Compound & System & Method & Remark & Result \\
\hline
additional O atom in a-Al60Ti40 & mean over cells, without zero-point energy & PBEsol on rescaled r2SCAN geometries & not checked against measurements; a learned potential made the glass & absorption energy per atom at the most stable site relative to triplet-state O2 gas -4.84 eV \\
additional F atom in a-Ta36Si14N50 & mean over cells, without zero-point energy & r2SCAN & not checked against measurements; a cell of the glass isn't fully settled; a learned potential made the glass & energy change per atom on dissolving from F2 gas into the most stable site -4.09 eV \\
an extra H atom in amorphous Ta2N & mean over cells, without zero-point energy & PBEsol on rescaled r2SCAN geometries & not checked against measurements; a learned potential made the glass & energy change per atom on dissolving from H2 gas into the most stable site -0.70 eV \\
additional O atom in a-W2N & mean over cells, without zero-point energy & RPBE on rescaled r2SCAN geometries & not checked against measurements; a cell of the glass isn't fully settled; a learned potential made the glass & absorption energy per atom at the most stable site relative to triplet-state O2 gas -2.42 eV \\
additional C atom in a-TiSi & in one cell, at the most stable site, with nearby atoms Si 1.88, Ti 2.04, Ti 2.12, Ti 2.14, Ti 2.20, Ti 2.35 Å away, without zero-point energy & r2SCAN & not checked against measurements; a learned potential made the glass & solution energy at the most stable site (per atom, from diamond) -0.63 eV \\
additional N atom in a-WN & in one cell, at the most stable site, with nearby atoms W 2.00, W 2.05, W 2.06, W 2.15 Å away, without zero-point energy & PBEsol on rescaled r2SCAN geometries & not checked against measurements; a learned potential made the glass & energy change per atom on dissolving from N2 gas into the most stable site -0.62 eV \\
additional O atom in a-Ta2N & in one cell, at the most stable site, with nearby atoms Ta 2.07, Ta 2.11, Ta 2.12, Ta 2.14 Å away, without zero-point energy & r2SCAN & not checked against measurements; the glass itself settled at a site, which makes this unsure; a learned potential made the glass & absorption energy per atom at the most stable site relative to triplet-state O2 gas -4.28 eV \\
an extra H atom in amorphous Ir45Ta55 & in one cell, at the most stable site, with nearby atoms Ta 1.95, Ta 1.95, Ta 1.98 Å away, without zero-point energy & RPBE on rescaled r2SCAN geometries & the same calculation in r2SCAN missed its lab check on diffusion barriers; a learned potential made the glass & energy change per atom on dissolving from H2 gas into the most stable site -0.38 eV \\